Q: What does r²SCAN, against HSE06's band edges give for Sn on Se's site in Be4Te3Se (space group P-4m2)?
A: The defect donor level below the conduction band edge is 2.04 eV, the acceptor CTL w.r.t. VBM is 1.45 eV and the depth of the defect's deepest level from the nearer band edge is 1.17 eV.

Q: What does r²SCAN+rVV10 give for the (010) surface of Zn3Bi4Sb2 (space group P-1)?
A: The vacuum work function is 4.24 eV.